Computed values

Task: estimate the r²SCAN result for orthorhombic Bi2Se2IBr (space group Pmn21, No. 31) (remark: doubtful: the cell and its end members may not have kept one structure).
Answer: energy of mixing from BiSeI and BiSeBr in the Pnma structure 4.228 meV/atom